{"compound": "ordered Cd0.8Zn0.2S0.8Te0.2", "space_group": "Imm2, #44", "method": "PET-OMat-S (machine-learned potential)", "remark": "without LO-TO splitting", "maximum zone-center phonon frequency (no LO-TO splitting) [cm^-1]": 274}
{"compound": "InAuAs2", "space_group": "C2/m, #12", "method": "PBEsol", "remark": "without LO-TO splitting", "maximum zone-center phonon frequency (no LO-TO splitting) [cm^-1]": 241}
{"compound": "AuSn4Sb", "space_group": "C2/c, #15", "method": "PET-OMAD-S (machine-learned potential)", "remark": "without LO-TO splitting", "maximum zone-center phonon frequency (no LO-TO splitting) [cm^-1]": 172}
{"compound": "Cd2HgSe2Te", "space_group": "P3m1, #156", "method": "PBEsol", "remark": "without LO-TO splitting", "maximum zone-center phonon frequency (no LO-TO splitting) [cm^-1]": 178}
{"compound": "Ir2CoPt", "space_group": "P4mm", "method": "PET-OMat-S (machine-learned potential)", "remark": "without LO-TO splitting", "maximum zone-center phonon frequency (no LO-TO splitting) [cm^-1]": 231}
{"compound": "In3Ga2Te3Se2", "space_group": "I4/mmm", "method": "PBEsol", "remark": "without LO-TO splitting", "maximum zone-center phonon frequency (no LO-TO splitting) [cm^-1]": 143}
{"compound": "ordered In0.25Al0.75P0.75Sb0.25", "space_group": "R3m, #160", "method": "PET-OMAD-S (machine-learned potential)", "remark": "without LO-TO splitting", "maximum zone-center phonon frequency (no LO-TO splitting) [cm^-1]": 428}
{"compound": "Ag2AsSe3", "space_group": "Imm2, #44", "method": "PET-MAD-S 1.6 (machine-learned potential)", "remark": "without LO-TO splitting", "maximum zone-center phonon frequency (no LO-TO splitting) [cm^-1]": 254}
{"compound": "Zr2PdSe6", "space_group": "C2/m", "method": "PET-OMAD-S (machine-learned potential)", "remark": "without LO-TO splitting", "maximum zone-center phonon frequency (no LO-TO splitting) [cm^-1]": 271}
{"compound": "ScTi2PtN", "space_group": "I4/mcm, #140", "method": "PET-OMAD-S (machine-learned potential)", "remark": "without LO-TO splitting", "maximum zone-center phonon frequency (no LO-TO splitting) [cm^-1]": 569}
{"compound": "Pt2Pd7", "space_group": "P-62m, #189", "method": "PBEsol", "remark": "without LO-TO splitting", "maximum zone-center phonon frequency (no LO-TO splitting) [cm^-1]": 210}
{"compound": "BeZn3S4", "space_group": "I-42m, #121", "method": "PET-OMat-S (machine-learned potential)", "remark": "without LO-TO splitting", "maximum zone-center phonon frequency (no LO-TO splitting) [cm^-1]": 505}
{"compound": "NiAs-type NiPo", "method": "LDA", "remark": "without LO-TO splitting", "maximum zone-center phonon frequency (no LO-TO splitting) [cm^-1]": 182}
{"compound": "Rb2PdCl3I", "space_group": "Amm2, #38", "method": "PBEsol", "remark": "without LO-TO splitting", "maximum zone-center phonon frequency (no LO-TO splitting) [cm^-1]": 327}
{"compound": "La2Cu3Si", "space_group": "P6_3/mmc, #194", "method": "PET-MAD-S 1.6 (machine-learned potential)", "remark": "without LO-TO splitting", "maximum zone-center phonon frequency (no LO-TO splitting) [cm^-1]": 253}
{"compound": "Nb3W2Mo2", "space_group": "R-3m, #166", "method": "PBEsol", "remark": "without LO-TO splitting", "maximum zone-center phonon frequency (no LO-TO splitting) [cm^-1]": 256}
{"compound": "La5InSe4", "space_group": "I4/m, #87", "method": "PET-OMat-S (machine-learned potential)", "remark": "without LO-TO splitting", "maximum zone-center phonon frequency (no LO-TO splitting) [cm^-1]": 164}
{"compound": "LuTlPo2", "space_group": "R-3m", "method": "PET-MAD-S 1.6 (machine-learned potential)", "remark": "without LO-TO splitting", "maximum zone-center phonon frequency (no LO-TO splitting) [cm^-1]": 118}
{"compound": "ScNiSn", "space_group": "F-43m, #216", "method": "PET-OMat-S (machine-learned potential)", "remark": "without LO-TO splitting", "maximum zone-center phonon frequency (no LO-TO splitting) [cm^-1]": 210}
{"compound": "FeNi2", "space_group": "I4/mmm, #139", "method": "PET-OMat-S (machine-learned potential)", "remark": "without LO-TO splitting", "maximum zone-center phonon frequency (no LO-TO splitting) [cm^-1]": 281}
{"compound": "CoPt4", "space_group": "R-3m, #166", "method": "PET-OMat-S (machine-learned potential)", "remark": "without LO-TO splitting", "maximum zone-center phonon frequency (no LO-TO splitting) [cm^-1]": 250}
{"compound": "YSc4Pd5", "space_group": "P4/mmm, #123", "method": "PET-OMAD-S (machine-learned potential)", "remark": "without LO-TO splitting", "maximum zone-center phonon frequency (no LO-TO splitting) [cm^-1]": 264}
{"compound": "TiNi5", "space_group": "Cmmm, #65", "method": "EAM (force field)", "remark": "without LO-TO splitting", "maximum zone-center phonon frequency (no LO-TO splitting) [cm^-1]": 342}
{"compound": "Sc2Zn2Sn", "space_group": "P4/mbm, #127", "method": "PET-MAD-S 1.6 (machine-learned potential)", "remark": "without LO-TO splitting", "maximum zone-center phonon frequency (no LO-TO splitting) [cm^-1]": 243}
{"compound": "CaLa4N4", "space_group": "I4/m", "method": "PBEsol", "remark": "without LO-TO splitting", "maximum zone-center phonon frequency (no LO-TO splitting) [cm^-1]": 420}
{"compound": "Zr5Se4", "space_group": "I4/m, #87", "method": "PBEsol", "remark": "without LO-TO splitting", "maximum zone-center phonon frequency (no LO-TO splitting) [cm^-1]": 237}
{"compound": "Zr2TiSe3Te3", "space_group": "Cm, #8", "method": "rVV10", "remark": "without LO-TO splitting", "maximum zone-center phonon frequency (no LO-TO splitting) [cm^-1]": 244}
{"compound": "Mg4La2NiAu", "space_group": "Amm2, #38", "method": "PBEsol", "remark": "without LO-TO splitting", "maximum zone-center phonon frequency (no LO-TO splitting) [cm^-1]": 262}
{"compound": "Cd3Hg2Te5", "space_group": "Imm2", "method": "PBEsol", "remark": "without LO-TO splitting", "maximum zone-center phonon frequency (no LO-TO splitting) [cm^-1]": 150}
{"compound": "Zr3FeCu", "space_group": "C2/m, #12", "method": "PBEsol", "remark": "without LO-TO splitting", "maximum zone-center phonon frequency (no LO-TO splitting) [cm^-1]": 266}
{"compound": "HfTaC2", "space_group": "P4/nmm, #129", "method": "PBEsol", "remark": "without LO-TO splitting", "maximum zone-center phonon frequency (no LO-TO splitting) [cm^-1]": 628}
{"compound": "YCo2Ga2", "space_group": "P4/nmm, #129", "method": "MACE-MPA-0 (machine-learned potential)", "remark": "without LO-TO splitting", "maximum zone-center phonon frequency (no LO-TO splitting) [cm^-1]": 260}